Simulation summary

Task: estimate the r²SCAN+rVV10 result for a Y atom (in C12H14O3Y; bonded to 9 C, and to 2 O of the surface) of the adsorbed product of the step O-Y(MeCp)2* + O3 → O-Y(MeCp)(MeCpO3)* (earlier: Y(MeCp)3 binds at O-H and loses MeCp as MeCpH) on α-cristobalite SiO2(101) with 4.9 single silanols per nm² (coverage 0.61 per nm²) (remark: the product may have lower forms).
Answer: length of the shortest yttrium–carbon bond 2.58 angstrom, largest bond length d(Y–C) 3.03 angstrom, shortest Y–O_surf bond distance 2.15 angstrom, max. Y-O bond length (adsorbate-substrate) 2.48 angstrom and Δz above the uppermost heavy atom of the adsorbate-free surface 1.5 angstrom